Computed values

HSE06 predicts that monoclinic Li2 Na3 O5 Sb1 [Cm, #8] has a mixing energy relative to Li5SbO5 and Na5SbO5 in the C2/m structure of 35.98 meV/atom.